## W2MoSi (P42/mmc, no. 131), on the lattice of V2MoSi
DFT (r2SCAN) results
mean NN distance: 2.440 angstrom
average distance from the W site to its 14 nearest neighbors: 2.764 angstrom

## PtPdGe4 (P4/mmm, no. 123)
AM05 results
mean atomic volume: 17.9 Å3/atom

## ScPt2In (P4/mmm, no. 123)
PBEsol+SOC results
N(E) within ~0.2 eV of EF: 0.449 states/eV per atom

## MgBeZn4S6 (P3m1, no. 156)
DFT (PBEsol) results
optical birefringence (extraordinary minus ordinary): -0.009

## SrYAgSe3 (Cmcm, no. 63)
r2SCAN+rVV10 results
mean atomic volume: 25.3 Å3/atom

## TiAuAl (Cmcm, no. 63)
r2SCAN+SOC results
mean atomic volume: 16.1 Å3/atom

## AlP (P42/mnm, no. 136)
BLYP results
remark: without LO-TO splitting
highest phonon wavenumber at q = 0 (without LO–TO splitting): 438 1/cm

## Hg4CdSe2Te3 (Imm2, no. 44)
DFT (PBEsol) results
remark: without LO-TO splitting
highest phonon wavenumber at q = 0 (without LO–TO splitting): 171 1/cm